Compound  Space group  Method  Density ρ [g/cm³]  Formation energy ΔE_cp relative to the most competing phases [meV per atom]
tetragonal TiTaO4  #109  r²SCAN+U  7.09  -46